First-principles data

[harmonic transition-state theory on RPBE//rev-vdW-DF2] elementary step CH2C(C)O* + O* → CHC(C)O* + OH* on Mo(321): lg(k_f/s⁻¹) at 200 °C, site-normalised, unit coverages = -1.5, lg(k_f/s⁻¹) at 300 °C, site-normalised, unit coverages = 1.0, lg(k_f/s⁻¹) at 400 °C, site-normalised, unit coverages = 2.8, log10 of the reverse rate constant in s⁻¹ at 300 °C, per site at unit coverages = 3.6
[harmonic transition-state theory on r²SCAN+rVV10//rev-vdW-DF2] Co(0001) surface step *Co(acac)2 + *H → *Co(acac) + *Hacac, Hacac: acetylacetone (enol), acac: acetylacetonate (remark: the same calculation in rev-vdW-DF2 missed its lab check on barriers; its magnetic state may differ from rev-vdW-DF2's; only an estimate, as no saddle converged): lg(k_f/s⁻¹) at 200 °C, site-normalised, unit coverages = -2.3, lg(k_f/s⁻¹) at 300 °C, site-normalised, unit coverages = 0.8, lg(k_f/s⁻¹) at 400 °C, site-normalised, unit coverages = 2.9, log10 of the reverse rate constant in s⁻¹ at 300 °C, per site at unit coverages = 8.4